[SCAN] Al₂InN₃ (I-4m2, No. 119): calculated band gap = 2.20 eV